Calculated properties

Compound; System; Theory; Remark; Desorption energy of the etch product [eV]
fluorinated monoclinic ZrO2(-111), with 18.0 F per nm²; "reaction Zr(dmae)3* + F* → Zr vacancy + ZrF(dmae)3(g) (dmae = 2-dimethylaminoethoxide) at a top Zr atom (originally bonded to 6 F; already out on the surface, 6.4 Å from its lattice site), in a rebuilt form of the surface, 1.33 nm² cell"; HSE06-D3(BJ)//r2SCAN+rVV10; "not checked against measurements; crowded by its periodic images; includes a rearrangement of the surface; the surface has many rebuilt forms, and lower ones may exist; the surface is metastable, as it has a lower form"; 4.32